First-principles data

GaNbO4 (space group #13) / PBEsol / rise of pressure for each kelvin at fixed volume and 300 K by PBEsol 3.38 MPa/K
Na2ZrGe2O7 (space group #2) / PBEsol / rise of pressure for each kelvin at fixed volume and 300 K by PBEsol 2.13 MPa/K
K3W4O12 (space group #123) / PBEsol / rise of pressure for each kelvin at fixed volume and 300 K by PBEsol 3.11 MPa/K
ThP2 (space group #62) / PBEsol / rise of pressure for each kelvin at fixed volume and 300 K by PBEsol 2.34 MPa/K
BaZnBr4 (space group #114) / PBEsol / rise of pressure for each kelvin at fixed volume and 300 K by PBEsol 1.06 MPa/K
LiLuS2 (space group #166) / PBEsol / rise of pressure for each kelvin at fixed volume and 300 K by PBEsol 3.26 MPa/K
Ni3Al7 (space group #229) / PBEsol / rise of pressure for each kelvin at fixed volume and 300 K by PBEsol 3.83 MPa/K
Hf4In3 (space group P6/mmm) / PBEsol / rise of pressure for each kelvin at fixed volume and 300 K by PBEsol 3.36 MPa/K
ScTh2PSe4 (space group #15) / PBEsol / rise of pressure for each kelvin at fixed volume and 300 K by PBEsol 2.05 MPa/K
LiRhGe (space group #129) / PBEsol / rise of pressure for each kelvin at fixed volume and 300 K by PBEsol 2.39 MPa/K
PrAcI6 (space group #174) / PBEsol / rise of pressure for each kelvin at fixed volume and 300 K by PBEsol 1.48 MPa/K
Ba2B7O8N3 (space group #5) / PBEsol / rise of pressure for each kelvin at fixed volume and 300 K by PBEsol 1.18 MPa/K
Li4B3N3Se2 (space group #155) / PBEsol / rise of pressure for each kelvin at fixed volume and 300 K by PBEsol 1.80 MPa/K
GdTa2BeB5 (space group P63/mmc) / PBEsol / rise of pressure for each kelvin at fixed volume and 300 K by PBEsol 3.82 MPa/K
BaRh3O6 (space group #63) / PBEsol / rise of pressure for each kelvin at fixed volume and 300 K by PBEsol 1.72 MPa/K
YRh2Ge2 (space group #139) / PBEsol / rise of pressure for each kelvin at fixed volume and 300 K by PBEsol 4.18 MPa/K
LiSc2CoSi2 (space group #189) / PBEsol / rise of pressure for each kelvin at fixed volume and 300 K by PBEsol 3.30 MPa/K
CsPbBr2Cl (space group #62) / PBEsol / rise of pressure for each kelvin at fixed volume and 300 K by PBEsol 1.95 MPa/K
Zr3Ir2Al (space group Fd-3m) / PBEsol / rise of pressure for each kelvin at fixed volume and 300 K by PBEsol 4.36 MPa/K